Calculated properties

formula, case, functional, remark, result
"In-Ga-Zn oxide (amorphous, 3:2:1 metal atomic ratio)", "O atom (bonded to 2 Ga; 3.73 Å from the defect) at an O vacancy holding one H (charge +1; as H on metal; the missing O was bonded to 2 In, 1 Ga and 1 Zn; nearest metals Ga at 1.9 Å, Zn at 2.5 Å, In at 2.7 Å, In at 3.1 Å and In at 3.6 Å)", r²SCAN, "not checked against measurements; a learned potential made the glass; without the cell's charged background, about 0.2 eV higher per unit of positive charge; with the core hole its sign may differ", initial-state chemical shift of the O 1s binding energy from its mean in the defect-free film 0.20 eV; initial-state ΔBE(O 1s) vs. the same atom without the defect 0.21 eV
"(benzene)(1,3-cyclohexadiene)ruthenium adsorbed on bare Cu(111)", "molecular adsorption, coverage 1.14 nm⁻²", rev-vdW-DF2, the same calculation in r2SCAN+rVV10 missed its lab check, binding energy to the surface (negative if bound) -0.70 eV